We ran rev-vdW-DF2//r2SCAN+rVV10 on the reaction O-H* + Ta(OEt)5 → O-Ta(OEt)4* + EtOH (first ligand exchange) on α-cristobalite SiO₂(101) at a hydroxyl coverage of 4.9 nm⁻² (one OH per silanol Si) (1.63 nm² cell) (remark: not checked against measurements) and found that its adsorption energy E_ads of the reactant (negative = exothermic) is -1.51 eV, its energy of the separated products relative to the separated reactants is -0.82 eV, its E(separated products) − E(separated reactants) at the best site found is -1.28 eV, its ΔE_rxn from separated reactants to products still adsorbed on the surface is -1.89 eV and its volatile by-product desorption energy is 1.08 eV.